Tl2Re3Cl18 in P1, No. 1, (100) slab by r²SCAN+rVV10 (remark: may be polar) → surface energy γ 0.16 J/m²
MnCoAl2 in P42/mmc, No. 131 by r2SCAN → crystal density 5.58 g cm⁻³, formation energy ΔEcp relative to the most competing phases 44 meV/atom, cohesion energy 4.17 eV atom⁻¹, DOS(EF) 0.39 per eV per atom
ZrFeCo4Al2 in I41/amd, No. 141, (101) slab by r2SCAN → surface energy γ 2.45 J/m²
BiAl3Te6 in P1 by r²SCAN+rVV10 → enthalpy of formation -0.44 eV atom⁻¹
Ge2O in Immm, No. 71 by r²SCAN+U → net magnetization 0.00 μB/atom
Sc2Ge5 in C2/m by r2SCAN → net magnetization 0.00 μB/atom
FeTiO3F in Cc by r²SCAN+U → enthalpy of formation -2.70 eV atom⁻¹
chalcopyrite-type CuPN2, (101) slab by r2SCAN (remark: may be polar) → surface energy γ 1.77 J/m²